LaGe3 in R-3m; r²SCAN; E_f -0.47 eV atom⁻¹
KAcSn2Cl8 in P-1; r2SCAN+rVV10; E_f -1.90 eV atom⁻¹